[DFT-HSE06] rhombohedral Ba2TiO3(TeO3) [R3m]: calculated VBM–CBM gap = 3.8 eV